ωB97M-V//ωB97X-D3(BJ) predicts that gaseous YHEt2 (name: diethylhydridoyttrium) has an Y 5s character of the excess-electron orbital in the rearranged anion of 35 %, an Y 4d character of the excess-electron orbital in the rearranged anion of 24 %, an added-electron MO fraction not in occupied free-atom subshells, rearranged anion of 33 % and an rms radius of the added electron's orbital after rearrangement of the anion of 2.7 Å.